DFT results

Crystal; Symmetry; Case; Functional; Remark; Result
Ge3HfO8; P2/m; -; DFT (PBEsol); -; "ρ_calc 7.146 g/cm^3; mean distance to the closest neighbouring atom 1.915 Å; cell parameter a 4.520 Å; b lattice parameter 2.971 Å; unit cell dimension c 9.073 Å; conventional unit-cell parameter β 90.31 °"
Fe2OS; P3m1; -; DFT (PBEsol); "not the ground state; doubtful"; volume 11.8 Å³ per atom
AuAgZn2; Fm-3m; -; PET-OMAD-S (machine-learned potential); -; K0 119 GPa
tetragonal TiPbO3; -; (001)-plane biaxial strain: -3.6%; DFT (PBEsol); -; "E_strain 9.749 meV/atom; average in-plane stress (tensile positive) -3.953 GPa"
AlGaInAs3; P3m1; -; r²SCAN+D3(BJ); -; "elastic modulus C33 153.0 GPa; elastic modulus C44 30.45 GPa; Poisson's ratio (Hill) 0.272; empirical-model Hv 5.741 GPa; polycrystalline longitudinal sound velocity 4.947 km s⁻¹; transverse sound velocity vt of the polycrystalline aggregate 2.769 km s⁻¹"
SnGe3O8; Cmmm; +2.4% uniaxial strain along [010]; rigid-ion Morse (force field); -; volume 10.2 Å³ per atom
PdNiRu; Fmm2; -; AM05; doubtful: it includes the strain energy of another functional's geometry; enthalpy of formation 0.35 eV per atom
Cu3PS4; P2_1; -; PET-OMAD-S (machine-learned potential); -; K0 79 GPa
Ru5Mo; P-3m1; -; revPBE; -; calculated energy band gap 0.00 eV
Al3PAsSb; P3m1; 8 GPa; DFT (PBE); -; volume 22.3 Å³ per atom
AlYSc4N6; C2; -; DFT (PBE); doubtful; static dielectric constant 124.2
MgZnSSe; P3m1; +1.2% biaxial strain in the (0001) plane; MACE-MPA-0 (machine-learned potential); -; volume 23.9 Å³ per atom